First-principles data

Within r2SCAN+rVV10, In2TeS5 (space group P1) is found to have a nearest neighbours (Te–S) of 2.35 Å and a nearest neighbours (In–S) of 2.41 Å.

BaCo2(PO4)2 (space group P-3) was studied in r2SCAN+U, where its nearest neighbours (P–O) equals 1.50 Å, its nearest neighbours (Co–O) equals 1.91 Å and its nearest neighbours (Ba–O) equals 2.75 Å.

kieserite-type CoSeO4·H2O was studied in r2SCAN+U, where its nearest neighbours (H–O) equals 0.99 Å, its nearest neighbours (Se–O) equals 1.64 Å and its nearest neighbours (Co–O) equals 2.05 Å.

Within r2SCAN, CuRh(SO4)2 (space group #12) is found to have a nearest neighbours (S–O) of 1.45 Å, a nearest neighbours (Cu–O) of 1.96 Å and a nearest neighbours (Rh–O) of 2.04 Å.

zinc tin vanadium fluoride (ZnSnVF6) (space group #163) was studied in r2SCAN+U, where its nearest neighbours (Zn–F) equals 2.04 Å, its nearest neighbours (V–F) equals 2.09 Å and its nearest neighbours (Sn–F) equals 2.41 Å.

Within r2SCAN, AuF4 (space group Fdd2) is found to have a nearest neighbours (Au–F) of 1.89 Å.

LiGaAs2O7 (space group #5) was studied in r2SCAN, where its nearest neighbours (As–O) equals 1.66 Å, its nearest neighbours (Ga–O) equals 1.92 Å and its nearest neighbours (Li–O) equals 2.02 Å.

Within r2SCAN, Ag2CdSiTeS3 (space group Cm) is found to have a nearest neighbours (Si–S) of 2.13 Å, a nearest neighbours (Si–Te) of 2.52 Å, a nearest neighbours (Ag–S) of 2.55 Å and a nearest neighbours (Cd–S) of 2.57 Å.

calcium molybdenum oxide (Ca2MoO4) (space group #61) was studied in r2SCAN+U, where its nearest neighbours (Mo–O) equals 2.01 Å and its nearest neighbours (Ca–O) equals 2.26 Å.

vanadium molybdenum oxide (V2MoO8) (space group #8) was studied in r2SCAN+rVV10, where its nearest neighbours (V–O) equals 1.58 Å and its nearest neighbours (Mo–O) equals 1.69 Å.

Within r2SCAN, calcium titanium oxide (Ca2TiO4) (space group #139) is found to have a nearest neighbours (Ti–O) of 1.91 Å and a nearest neighbours (Ca–O) of 2.24 Å.

Within r2SCAN+rVV10, vanadium tungsten selenide (V3WSe8) (space group #8) is found to have a nearest neighbours (V–Se) of 2.48 Å and a nearest neighbours (W–Se) of 2.51 Å.

Within r2SCAN+rVV10, barium terbium silver sulfide (BaTbAgS3) (space group #12) is found to have a nearest neighbours (Ag–S) of 2.57 Å, a nearest neighbours (Tb–S) of 2.75 Å and a nearest neighbours (Ba–S) of 3.07 Å.

SrAg2GeSeS3 (space group #1) was studied in r2SCAN, where its nearest neighbours (Ge–S) equals 2.22 Å, its nearest neighbours (Ge–Se) equals 2.36 Å, its nearest neighbours (Ag–S) equals 2.47 Å and its nearest neighbours (Sr–S) equals 3.16 Å.

La3GeSe6 (space group #36) was studied in r2SCAN+rVV10, where its nearest neighbours (Ge–Se) equals 2.46 Å and its nearest neighbours (La–Se) equals 2.92 Å.

Within r2SCAN+rVV10, CsSbS2 (space group P21/c) is found to have a nearest neighbours (Sb–S) of 2.39 Å and a nearest neighbours (Cs–S) of 3.55 Å.